With B2GP-PLYP-D3(BJ)//ωB97X-D3(BJ), we obtain for the gas-phase dissociative electron attachment e⁻ + YMe2(OH) → YMe(OH)⁻ + CH3 (remark: not checked against measurements) a thermochemical threshold energy at 0 K of 1.85 eV.

Calculations on the reaction O-[C5H13O2Si]* + Hf(NEtMe)4 → O-Hf(NEtMe)3* + [C5H13O2Si]NEtMe (Hf(NEtMe)4 = tetrakis(ethylmethylamido)hafnium) at a full inhibitor layer of trimethoxy(propyl)silane (bound by Si(nPr)(OMe)3 + H* → SiC5H13O2* + CH4O; 2.8 per nm²), less one molecule per cell, on a-SiO2 (4.1 OH/nm²) (surface cell area 1.45 nm², p = 10 Pa) with transition-state theory on rev-vdW-DF2//r2SCAN+rVV10 (remark: not checked against measurements; crowded by its periodic images; one patch of a glass that a learned potential made; the slab has a lower form; with estimated vibrations) yield a log10 of the rate constant of the reaction from the adsorbed state in s⁻¹ (250 °C) of -14.6.

Calculations on Ba/Ta co-substituted Pca2₁ Hf0.5Zr0.5O2 (Ba on 6.25% of cation sites, Ta on 12.5% of cation sites) (stress-free, one Hf13Zr13Ta4Ba2O64 SQS, monodomain, 1 = long axis, 3 = polarization direction with fluorite as the nonpolar reference) with DFT-LDA (remark: not checked against measurements) yield an elastic constant C11 of 361 GPa, an elastic constant C22 of 353 GPa, an elastic constant C33 of 339 GPa, an elastic constant C23 of 126 GPa, an elastic constant C13 of 118 GPa and an elastic constant C12 of 152 GPa.

With r2SCAN+rVV10, we obtain for the reaction O-[C4H12NSi]* + Hf(NMe2)4 → O-Hf(NMe2)3* + [C4H12NSi]NMe2 (Hf(NMe2)4 = tetrakis(dimethylamido)hafnium) at a full inhibitor layer of bis(dimethylamino)dimethylsilane (bound by SiMe2(NMe2)2 + H* → SiC4H12N* + C2H7N; 1.8 per nm²) on a-Al2O3 (7.2 OH/nm²) (1.11 nm² periodic slab model) (remark: not checked against measurements; from a constrained structure, not a true saddle; one patch of a glass that a learned potential made; the slab has a lower form) a transition-state energy (relative to the separated reactants) of 1.35 eV and an activation barrier (from the adsorbed state) of 1.99 eV.

Calculations on the reaction [C2H3O2]* + Hf(MeCp)2Me2 → Me* + [C2H3O2]Hf(MeCp)2Me* (Hf(MeCp)2Me2 = dimethylbis(methylcyclopentadienyl)hafnium) at a full inhibitor layer of acetic acid (bound by AcOH + OH* → C2H3O2* + H2O; 6.7 per nm²), less one molecule per cell, on amorphous HfO2 with 6.7 OH per nm² (1.19 nm² cell, gas at 10 Pa) with transition-state theory on optB88-vdW//r2SCAN+rVV10 (remark: not checked against measurements; one patch of a glass that a learned potential made; with estimated vibrations) yield a log10 of the rate constant of the reaction from the adsorbed state in s⁻¹ (250 °C) of -3.5.

With PW6B95-D3(BJ)//ωB97X-D3(BJ), we obtain for the gas-phase ligand exchange Al(CH3)2Cl + AlCl3 → Al(CH3)Cl2 + Al(CH3)Cl2 (remark: not checked against measurements) a reaction enthalpy at 298 K of -18.8 kJ/mol.

Calculations on the I_Te defect in trigonal Te with DD-RSH-CAM + a hydrogenic model with r2SCAN's band mass (remark: an unsure finite-size correction; spin-orbit coupling matters here, and is left out; this method missed its lab check) yield a transition level above valence band (+1/0) of 0.44 eV and a transition level below conduction band (+1/0) of 0.00 eV.

With DFT (PBEsol), we obtain for Mn-doped monoclinic Hf0.5Zr0.5O2 (P21/c) with Mn on 3.12% of cation sites and charge-compensating vacancies on 1.56% of O sites (cell and ions relaxed to zero stress, single Zr16Hf15MnO63 SQS cell) (remark: not checked against measurements) an energy relative to the polar Pca21 phase of -53.8 meV per formula unit.

With HSE06 hybrid DFT, we obtain for a Si atom (bonded to 1 O at 1.66 Å and 3 Si at 2.33 to 2.37 Å; 0.7 Å into the Si0.75Ge0.25 from the interface) in a stack of SiO2 on Si0.75Ge0.25(110) biaxially strained to the Si lattice constant (remark: one small model of the interface) an intrinsic-atomic-orbital (IAO) charge of Si (ground state) of 0.51 e.

With DFT (PBEsol), we obtain for Sr-site-substituted SrTiO3 in the perovskite structure (1 Ba per 4 f.u.) ((110) film at -2% biaxial strain, space group Pmm2, pseudocubic axes a ≤ b) (remark: not checked against measurements; functionals disagree on how polar it is; for one orientation of the dopants; omits the quantum motion that keeps real SrTiO3 non-polar; includes local shifts around the defects) a mean polar displacement of Ti along a of 0.070 Å, a mean polar displacement of Ti along b of 0.070 Å and a mean polar displacement of Ti along c of 0.000 Å.

With ωB97X-D3(BJ), we obtain for gaseous Ga(vinyl)⁻ (doublet, anion of: vinylgallium) (remark: more diffuse functions might bind the anion more; the ion is at best metastable) a Hirshfeld charge on the Ga atom of -0.48 e, a Hirshfeld charge on the vinyl ligand of -0.52 e, a Hirshfeld spin population on the Ga atom of 0.79 and a Hirshfeld spin population on the vinyl ligand of 0.21.

With rev-vdW-DF2, we obtain for W in place of one Ni atom 1.7 Å below the Ni/Si-terminated NiSi(111) surface (axes b < a < c) (remark: this method missed its lab check on pure metals) a substitution energy (W taken from solid W, Ni returned to ferromagnetic solid Ni) of 1.83 eV and a segregation energy (from the like site 4.0 Å deep, negative if this site is favored) of -0.07 eV.